First-principles data

amorphous InGaZnO4 (a-InGaZnO4), In atom (bonded to 6 O; 3.60 Å from the defect) at an O vacancy holding two H (charge +2; as one H on metal and a hydroxyl; the missing O was bonded to 2 Ga and 1 Zn; nearest metals Ga at 1.8 Å, Ga at 1.9 Å, Zn at 2.5 Å, Zn at 3.9 Å and Ga at 3.9 Å) by DFT-r2SCAN (remark: such values missed their lab check, which had only other elements; a learned potential made the glass) => ¹¹⁵In quadrupolar coupling constant C_Q -122 MHz, EFG asymmetry parameter η 0.43
amorphous In-Ga-Zn oxide (In:Ga:Zn = 4:1:1), In atom (with a share of the trapped electrons; neighbours O at 2.15, 2.18, 2.19 and 2.28 Å; nearest metal In at 2.81 Å; 3.21 Å from the defect) at interstitial H (charge -1; as a hydroxyl; nearest metals Ga at 2.3 Å, In at 2.4 Å, In at 2.6 Å, Zn at 2.7 Å and In at 2.7 Å) by HSE06 on r²SCAN geometries (remark: such values missed their lab check, which had only other elements; a learned potential made the glass; metals trap two of the electrons, and in HSE06 such forms are almost never as stable as charge +1) => ¹¹⁵In quadrupolar coupling constant C_Q -252 MHz, EFG asymmetry parameter η 0.59
amorphous In-Ga-Zn-O (In:Ga:Zn = 2:1:3), In atom (bonded to 6 O at 2.10 to 2.30 Å), no defects, quench #1 by DFT-r2SCAN (remark: such values missed their lab check, which had only other elements; a learned potential made the glass) => ¹¹⁵In quadrupolar coupling constant C_Q -217 MHz, EFG asymmetry parameter η 0.83
amorphous In-Ga-Zn-O (In:Ga:Zn = 10:1:1), In atom (neighbours O at 2.11, 2.21, 2.22, 2.34 and 2.46 Å; H at 1.84 Å; nearest metal In at 3.36 Å; 1.84 Å from the defect) at an O vacancy holding two H (charge 0; as two H on metals; the missing O was bonded to 3 In; nearest metals In at 1.7 Å, In at 2.3 Å, In at 2.3 Å, In at 3.1 Å and In at 3.6 Å) by HSE06 on r²SCAN geometries (remark: such values missed their lab check, which had only other elements; a learned potential made the glass; the sign means little, as η is near 1) => ¹¹⁵In quadrupolar coupling constant C_Q -268 MHz, EFG asymmetry parameter η 0.91
amorphous In-Ga-Zn-O (In:Ga:Zn = 1:3:2), In atom (bonded to 5 O; 3.96 Å from the defect) at an O vacancy holding one H (charge -1; as H on metal; the missing O was bonded to 2 In, 1 Ga and 1 Zn; nearest metals Ga at 1.8 Å, In at 1.9 Å, Zn at 2.6 Å, In at 3.0 Å and Ga at 3.6 Å) by HSE06 on r²SCAN geometries (remark: such values missed their lab check, which had only other elements; a learned potential made the glass; it may ionize in a larger cell; metals trap two of the electrons, and in HSE06 such forms are almost never as stable as charge +1) => ¹¹⁵In quadrupolar coupling constant C_Q -259 MHz
amorphous In-Ga-Zn oxide (In:Ga:Zn = 5:1:3), In atom (bonded to 6 O at 2.08 to 2.41 Å), defect-free, quenched sample 1 by r²SCAN with semicore states (remark: such values missed their lab check, which had only other elements; a learned potential made the glass) => ¹¹⁵In quadrupolar coupling constant C_Q 294 MHz
amorphous In-Ga-Zn-O (In:Ga:Zn = 2:1:1), In atom (bonded to 5 O; 2.76 Å from the defect) at an O vacancy holding two H (charge +2; as one H on metal and a hydroxyl; the missing O was bonded to 3 In; nearest metals In at 1.9 Å, In at 2.1 Å, In at 2.3 Å, In at 3.1 Å and Ga at 3.3 Å) by LAK on r²SCAN geometries (remark: such values missed their lab check, which had only other elements; a learned potential made the glass) => ¹¹⁵In quadrupolar coupling constant C_Q -206 MHz
amorphous In-Zn oxide (In:Zn = 1:1), In atom (neighbours O at 2.09, 2.15, 2.20, 2.28 and 2.35 Å; H at 1.97 Å; nearest metal In at 3.36 Å; 1.97 Å from the defect) at an O vacancy holding one H (charge +1; as H on metal; the missing O was bonded to 4 In; nearest metals In at 2.1 Å, In at 2.1 Å, In at 2.4 Å, In at 2.5 Å and In at 3.6 Å) by HSE06 on r²SCAN geometries (remark: such values missed their lab check, which had only other elements; a learned potential made the glass) => ¹¹⁵In quadrupolar coupling constant C_Q 206 MHz, EFG asymmetry parameter η 0.76
amorphous In-Zn mixed oxide with a molar In-to-Zn ratio of 1:3, In atom (bonded to 5 O; 3.77 Å from the defect) at interstitial H (charge -1; as H on metal; nearest metals Zn at 1.6 Å, Zn at 1.7 Å, Zn at 2.6 Å, Zn at 2.6 Å and Zn at 2.8 Å) by HSE06 on r²SCAN geometries (remark: such values missed their lab check, which had only other elements; a learned potential made the glass; usually not the lowest form at this charge; includes a lasting rearrangement of the glass) => ¹¹⁵In quadrupolar coupling constant C_Q -253 MHz
amorphous In-Ga-Zn-O (In:Ga:Zn = 3:1:2), In atom (bonded to 4 O at 2.00 to 2.10 Å), no defects, quench #5 by HSE06 on r²SCAN geometries (remark: such values missed their lab check, which had only other elements; a learned potential made the glass) => ¹¹⁵In quadrupolar coupling constant C_Q 252 MHz
amorphous In-Ga-Zn oxide (In:Ga:Zn = 3:1:1), In atom (bonded to 6 O; 2.49 Å from the defect) at interstitial H (charge -1; as a hydroxyl; nearest metals In at 2.5 Å, Zn at 2.7 Å, In at 2.7 Å, In at 2.8 Å and In at 3.1 Å) by HSE06 on r²SCAN geometries (remark: such values missed their lab check, which had only other elements; a learned potential made the glass; it may ionize in a larger cell; metals trap two of the electrons, and in HSE06 such forms are almost never as stable as charge +1; includes a lasting rearrangement of the glass) => ¹¹⁵In quadrupolar coupling constant C_Q -144 MHz
amorphous In-Ga-Zn-O (In:Ga:Zn = 3:2:1), In atom (bonded to 5 O at 2.07 to 2.23 Å), no defects, quench #1 by r²SCAN with semicore states (remark: such values missed their lab check, which had only other elements; a learned potential made the glass; the sign means little, as η is near 1) => ¹¹⁵In quadrupolar coupling constant C_Q 278 MHz
amorphous In2O3 (a-In2O3), In atom (neighbours O at 2.02, 2.10, 2.14 and 2.22 Å; H at 1.82 Å; nearest metal In at 3.23 Å; 1.82 Å from the defect) at interstitial H (charge -1; as H on metal; nearest metals In at 1.8 Å, In at 1.9 Å, In at 3.2 Å, In at 3.3 Å and In at 3.4 Å) by HSE06 on r²SCAN geometries (remark: such values missed their lab check, which had only other elements; a learned potential made the glass; usually not the lowest form at this charge; includes a lasting rearrangement of the glass) => ¹¹⁵In quadrupolar coupling constant C_Q 294 MHz, EFG asymmetry parameter η 0.32
amorphous In-Ga-Zn-O (In:Ga:Zn = 2:1:2), In atom (bonded to 5 O; 2.68 Å from the defect) at interstitial H (charge -1; as H on metal; nearest metals Zn at 1.7 Å, Zn at 1.7 Å, In at 2.7 Å, In at 3.2 Å and Zn at 3.4 Å) by LAK on r²SCAN geometries (remark: such values missed their lab check, which had only other elements; a learned potential made the glass; usually not the lowest form at this charge) => ¹¹⁵In quadrupolar coupling constant C_Q -189 MHz
amorphous In-Zn mixed oxide with a molar In-to-Zn ratio of 2:1, In atom (with a share of the trapped electrons; neighbours O at 2.14, 2.23, 2.23, 2.26 and 2.48 Å; nearest metal Zn at 3.07 Å; 3.73 Å from the defect) at interstitial H (charge -1; as a hydroxyl; nearest metals Zn at 2.6 Å, In at 2.7 Å, In at 2.8 Å, Zn at 2.9 Å and In at 3.1 Å) by HSE06 on r²SCAN geometries (remark: such values missed their lab check, which had only other elements; a learned potential made the glass; it may ionize in a larger cell; metals trap two of the electrons, and in HSE06 such forms are almost never as stable as charge +1) => ¹¹⁵In quadrupolar coupling constant C_Q -86 MHz, EFG asymmetry parameter η 0.48
amorphous In-Ga-Zn-O (In:Ga:Zn = 1:1:2), In atom (bonded to 5 O; 3.93 Å from the defect) at an O vacancy (charge 0; the missing O was bonded to 1 In, 1 Ga and 2 Zn; nearest metals Zn at 1.8 Å, Ga at 2.1 Å, In at 2.5 Å, Zn at 2.6 Å and Zn at 2.9 Å) by HSE06 on r²SCAN geometries (remark: such values missed their lab check, which had only other elements; a learned potential made the glass) => ¹¹⁵In quadrupolar coupling constant C_Q -259 MHz
amorphous In-Ga mixed oxide with a molar In-to-Ga ratio of 3:1, In atom (bonded to 6 O at 2.12 to 2.25 Å), no defects, quench #4 by DFT-r2SCAN (remark: such values missed their lab check, which had only other elements; a learned potential made the glass) => ¹¹⁵In quadrupolar coupling constant C_Q 174 MHz, EFG asymmetry parameter η 0.58
amorphous In-Ga-Zn-O (In:Ga:Zn = 4:2:3), In atom (neighbours O at 2.15, 2.16, 2.17, 2.30 and 2.31 Å; H at 1.85 Å; nearest metal Ga at 3.12 Å; 1.85 Å from the defect) at an O vacancy holding two H (charge 0; as two H on metals; the missing O was bonded to 4 In; nearest metals In at 2.1 Å, In at 2.2 Å, In at 2.6 Å, In at 2.6 Å and In at 3.3 Å) by LAK on r²SCAN geometries (remark: such values missed their lab check, which had only other elements; a learned potential made the glass; the sign means little, as η is near 1) => ¹¹⁵In quadrupolar coupling constant C_Q -222 MHz, EFG asymmetry parameter η 0.94
amorphous In-Ga-Zn oxide (In:Ga:Zn = 5:1:6), In atom (bonded to 5 O; to 6 O without the defect; 2.25 Å from the defect) at an O vacancy (charge +2; the missing O was bonded to 4 In; nearest metals In at 1.8 Å, In at 2.2 Å, In at 2.2 Å, In at 2.8 Å and In at 3.6 Å) by HSE06 on r²SCAN geometries (remark: such values missed their lab check, which had only other elements; a learned potential made the glass; includes a lasting rearrangement of the glass) => ¹¹⁵In quadrupolar coupling constant C_Q 180 MHz
amorphous In-Ga oxide (In:Ga = 2:1), In atom (bonded to 6 O at 2.10 to 2.47 Å), defect-free, quenched sample 1 by DFT-r2SCAN (remark: such values missed their lab check, which had only other elements; a learned potential made the glass) => ¹¹⁵In quadrupolar coupling constant C_Q 205 MHz, EFG asymmetry parameter η 0.73
amorphous In-Ga-Zn oxide (In:Ga:Zn = 1:2:1), In atom (bonded to 6 O at 2.05 to 2.49 Å), defect-free, quenched sample 4 by r²SCAN with semicore states (remark: such values missed their lab check, which had only other elements; a learned potential made the glass) => ¹¹⁵In quadrupolar coupling constant C_Q 238 MHz